binary-encounter-Bethe (BEB) theory on Hartree-Fock orbitals with an ωB97M-V threshold run on gaseous Ru(allyl)Br(CO), name: (allyl)bromo(carbonyl)ruthenium (remark: not checked against measurements; Hartree-Fock's electronic state may differ from DFT's) finished: electron-impact total ionization cross section (TICS) at 10 eV = 0.301 Å², electron-impact total ionization cross section (TICS) at 12 eV = 1.27 Å², electron-impact total ionization cross section (TICS) at 15 eV = 3.39 Å², electron-impact total ionization cross section (TICS) at 20 eV = 7.03 Å², electron-impact total ionization cross section (TICS) at 30 eV = 12.6 Å², electron-impact total ionization cross section (TICS) at 50 eV = 17.3 Å²
ωB97M-V//ωB97X-D3(BJ) run on loss of Cl⁺ from gas-phase ReCl2⁺ leaving neutral ReCl (remark: not checked against measurements; a ground state's spin is unsure) finished: ΔE of dissociation at 0 K = 8.36 eV
r²SCAN+rVV10 run on porous organosilicate glass (SiCOH) with two methyl groups to three Si (modelled as Si27C18O45H54), reaction Si-CH3 + NH3 → Si-NH2 + CH4 of one molecule with one Si-CH3 bond, at one 1.84 Å bond picked for a low transition state and for a low product, with the attacked Si bonded to 3 O and 1 C, and the leaving C to 3 H and 1 Si at angles of 111°, 111° and 111° to the bond (remark: the glass is a bond-switching model) finished: ZPE correction to the energy of the reactant complex (relative to the isolated molecule and pristine glass) = 0.04 eV, zero-point energy correction to the transition-state energy relative to the free gas and the empty glass = -0.04 eV, reaction zero-point correction ΔZPE (vs. free gas and empty glass, by-product outgassed) = 0.00 eV
r²SCAN+rVV10 run on Ge-doped polar orthorhombic ZrO2 (Pca2₁) with Ge on 6.25% of cation sites, (001) film at -1% biaxial strain, one quasi-random Zr30Ge2O64 cell, uniform polarization reversal through the tetragonal structure (remark: not checked against measurements) finished: polarization switching barrier = 24.6 meV per formula unit, ΔE(reversed − initial), same dopant site occupancy = 10.5 meV per formula unit, half of the polarisation reversal 2P_s along the c-axis = 47.6 μC/cm²
ωB97M-V//ωB97X-D3(BJ) run on loss of F⁺ from gas-phase WOF⁺ leaving neutral WO (remark: not checked against measurements; a ground state's spin is unsure) finished: ΔE of dissociation at 0 K = 14.41 eV
PBE0-D3(BJ) run on gas-phase reaction Sc(iPr)3 → ScH(iPr)2 + propene finished: absolute wavenumber of the transition state's imaginary normal mode = 306 cm⁻¹, C···H separation in the TS structure for the bond undergoing scission = 1.938 Å, Sc···C separation in the TS structure for the bond undergoing scission = 2.376 Å, forming Sc-H bond length in the transition state = 1.885 Å
rev-vdW-DF2 run on HfI3 (P63/mcm, no. 193) (remark: has imaginary modes) finished: minimum Hf-Hf distance = 3.228 Å, minimum Hf-I distance = 2.893 Å
transition-state theory on rev-vdW-DF2//r²SCAN+rVV10 run on pristine TiN(100), bis(ethylbenzene)molybdenum adsorbed on a full inhibitor layer of acetic acid (bound by AcOH → C2H3O2* + ½ H2; 5.6 per nm²), 1.78 nm² cell, gas at 10 Pa (remark: not checked against measurements; with estimated vibrations) finished: log10 of the equilibrium fractional coverage of the molecular (non-dissociated) precursor state at 250 °C, ignoring its reactions = -11.5
r²SCAN+rVV10 run on a vacancy of O at the 180° domain wall on (100) in polar orthorhombic (Pca21) HfO2, with the tetragonal pattern reversed and the polar layers in register, charge 0, defect at (0.25, 0.75, 0.25) of the non-polar parent's cell, 3-fold O site, one defect per 51 Å² of wall (remark: not checked against measurements; the wall slides freely from some places) finished: defect binding energy at the domain wall, where positive values favour binding = 0.319 eV
PBEsol ΔSCF on r²SCAN+rVV10 geometries run on bare GaN(10-10), N atom (in C2H6N; bonded to 2 C, and to Ga of the surface) of the adsorbed product of the step SiMe3(NMe2) → SiMe3* + NMe2*, coverage 1.01 per nm² (remark: not checked against measurements; the product may have lower forms) finished: ΔEB(N 1s) relative to N bound to one Si and 2 C in gaseous (CH3)3SiN(CH3)2 = -1.42 eV
RPBE//r²SCAN+rVV10 run on bare Ru(0001), inhibitor layer of butyl(dimethylamino)dimethylsilane (bound by SiMe2(nBu)(NMe2) → SiC8H20N* + ½ H2), 1.57 nm² cell (remark: r2SCAN+rVV10 missed its lab check on layers' densities and losses) finished: ΔE_rxn per added molecule, 0 → 0.6 nm⁻² = 0.80 eV, ΔE_rxn per added molecule, 0.6 → 1.3 nm⁻² = 1.66 eV, ΔE_rxn per added molecule, 1.3 → 1.9 nm⁻² = 1.04 eV, ΔE_rxn per added molecule, 1.9 → 2.5 nm⁻² = 2.96 eV
CCSD(T)//PBE0-D3(BJ) run on the gas-phase reaction Si(iPr)Cl3 → SiHCl3 + propene (remark: not checked against measurements) finished: ΔH_rxn at 298 K = 132.2 kJ mol⁻¹
r²SCAN+rVV10 run on Si3N4(0001) (β phase, clean surface), band of the rock of CH3 bonded to N (the 2nd highest in wavenumber of 3 such; 6 modes per cell) at the reacting site after the step Hf(NEtMe)4 → Hf(NEtMe)3* + NEtMe*, 1.5 nm² cell (remark: such values missed their lab check in r2SCAN+rVV10; the product may have lower forms) finished: harmonic frequency ω of the band's lowest-frequency mode = 1132 cm⁻¹, harmonic vibrational frequency of the band's highest mode = 1181 cm⁻¹
r2SCAN run on non-crystalline InGaZnO4 formed by cooling at 3 kelvin per picosecond, O atom (neighbours Ga at 1.94 Å (which has 5 O), Ga at 1.99 Å (5 O), Zn at 2.06 Å (4 O), In at 2.22 Å (6 O); H at 2.24 Å; 2.24 Å from the defect) at interstitial H (charge 0; as H on metal; nearest metals In at 2.0 Å, Ga at 2.1 Å, Ga at 2.7 Å, Ga at 2.7 Å and In at 2.8 Å) (remark: a learned potential made the glass; the structure isn't a minimum in HSE06; this form is never the stable one in HSE06) finished: local s spin magnetization inside the PAW sphere = 0.002 electrons, p component of the local spin magnetization in the PAW sphere = 0.072 electrons
PBE0-D3(BJ)//ωB97X-D3(BJ) run on the gas-phase dissociation Si(SiMe3)F3 → Si(SiMe3)F2 + F (remark: not checked against measurements) finished: dissociation energy at 0 K = 6.58 eV
B3LYP-D4/C-PCM run on the transition state in the aqueous cleavage of the Ga-P bond of GaCl2(H2O)-PH2 (a cluster model of GaP) by OH⁻, 3 further explicit waters, etchant at 1 mol/L, hydrolysis; at this point: Ga-O forms, Ga-P breaks and H transfer finished: interatomic distance r(Ga-P) for the bond to the departing group = 3.187 Å, unsigned wavenumber of the imaginary mode = 156 cm⁻¹, forming Ga–O bond distance = 1.960 Å, entering group–reaction centre–leaving group angle = 71 deg